At the rVV10 level, a neutral S vacancy defect (Vac_S) in ordered MoS0.5Te1.5 (P3m1) (24-atom cell, from the pure elements) shows a formation energy E_f of 3.5 eV.